DFT results

* In5AlAs6 (P3m1, no. 156): HISS calculated bandgap 1.14 eV
* AlB2P2As (I-4m2), +1% biaxial strain in the (001) plane: SCAN total energy per atom referenced to zero strain 2.279 meV atom⁻¹, mean in-plane stress (negative in compression) 2.466 GPa
* Ti2Pt2S3Se5 (Pm, no. 6): optB86b-vdW (remark: doubtful: it includes the strain energy of another functional's geometry) enthalpy of formation -0.81 eV atom⁻¹
* Mg4Ta2O9 (P6_3/m, no. 176): r2SCAN50 calculated bandgap 9.39 eV